Formula	Symmetry	Theory	Remark	Mixing energy relative to SrAl and SrIn in the R-3m structure [meV/atom]
ordered SrAl₀.₇₅In₀.₂₅	Pm	PET-OMat-S (machine-learned potential)	doubtful: the cell and its end members may not have kept one structure	16.49
ordered SrAl₀.₅In₀.₅	Cm	PET-OMat-S (machine-learned potential)	doubtful: the cell and its end members may not have kept one structure	32.74